Calculations on a F_O center in monoclinic hafnium oxide in P21/c, #14 (charge 0, spin 1/2, on the O site with 3 Hf at a mean 2.08 Å, about C1 symmetry, nucleus: Hf with 7 O at 2.06 to 2.28 Å, 3.27 Å from the atom with the most spin) with PBEsol on HSE06 geometries yield an atomic spin population (Voronoi partitioning) of 0.084 electrons.
With HSE06 on r²SCAN geometries, we obtain for an In atom (with a share of the trapped electrons; neighbours O at 2.11, 2.19 and 2.33 Å; nearest metal Ga at 2.99 Å; 2.05 Å from the defect) at an O vacancy holding one H (charge -1; as H on metal; the missing O was bonded to 2 In and 1 Ga; nearest metals Ga at 1.8 Å, In at 1.8 Å, In at 2.0 Å, Ga at 3.2 Å and Ga at 3.2 Å) in amorphous multicomponent oxide with In, Ga and Zn cations in a mole ratio of 1:3:2 (remark: such values missed their lab check, which had only other elements; a learned potential made the glass; it may ionize in a larger cell; metals trap two of the electrons, and in HSE06 such forms are almost never as stable as charge +1) a ¹¹⁵In NQCC (C_Q) of -363 MHz and an electric field gradient asymmetry parameter of 0.44.
Calculations on an O atom (bonded to 2 In and 1 Ga; 2.07 Å from the defect) at interstitial H (charge +1; as a hydroxyl; nearest metals In at 2.7 Å, Zn at 2.8 Å, In at 2.8 Å, In at 3.1 Å and In at 3.1 Å) in InGaZnO4 (amorphous, quench rate = 270 K/ps) with r²SCAN (remark: such values missed their lab check; a learned potential made the glass; includes a lasting rearrangement of the glass) yield a ¹⁷O QCC (C_Q) of 3.66 MHz and an electric field gradient asymmetry parameter of 0.42.
Calculations on the elementary step CH2C(C)CH2* + O* → CH2C(C)CH* + OH* on Mo(111) with rev-vdW-DF2 (remark: not checked against measurements) yield an energy of reaction with all species adsorbed separately of 0.22 eV.
With r²SCAN + Boltzmann transport, we obtain for (10-11) surface of hexagonal close-packed ruthenium with one adsorbed hydrogen atom per surface cell (cut with its top layer 0.34 Å above the next, 105 Å² surface cell) (remark: this method missed its lab check) a surface diffuseness 1 − p (0 = fully specular) of 0.559, a one surface's contribution to (ρ − ρ0)d in a thick film, averaged over all current directions of 5.04 μΩ cm nm, a dρ/d(1/t) per surface in the thick-film limit, J ∥ [1-210] of 4.47 μΩ cm nm, a dρ/d(1/t) per surface in the thick-film limit, J ∥ [10-1-2] of 5.61 μΩ cm nm, a cross section for diffuse scattering per defect of 3.9 Å² and a defect contribution to resistivity times film thickness, relative to the clean surface and normalized to 1 defect/nm² of 0.35 μΩ cm nm.
Calculations on NH3(a) + I(a) → NH2(a) + HI(a) on TaSi2(10-12) (Si-terminated) with harmonic transition-state theory on RPBE//rev-vdW-DF2 (remark: the surface itself rearranges) yield a log10(kf/s⁻¹) at 200 °C, per site at unit coverages of -0.5, a log10(kf/s⁻¹) at 300 °C, per site at unit coverages of 1.8 and a log10(kf/s⁻¹) at 400 °C, per site at unit coverages of 3.5.
With PBEsol, we obtain for polar orthorhombic Hf0.5Zr0.5O2 (space group 29) with cation-site La at 6.25% and compensating O vacancies on 1.56% of the O sublattice ((111) film at +1% biaxial strain, one quasi-random Hf15Zr15La2O63 cell, uniform polarization reversal through the tetragonal structure) (remark: not checked against measurements; the tetragonal structure is no minimum here, so the path may pass by others) a polarization switching barrier of 53.6 meV per formula unit, a ΔE(reversed − initial), same dopant site occupancy of 34.6 meV per formula unit and a spontaneous polarization Ps (half the switched charge along c) of 45.6 μC/cm2.
With r²SCAN+rVV10, we obtain for BH3 adsorbed on the clean RuAl(110) surface (coverage 1.00 per nm², intact) (remark: partly dissociated, with a bond stretched by over 18%) a Q_Bader(adsorbate), net of -0.46 e and a work function shift upon adsorption of 0.03 eV.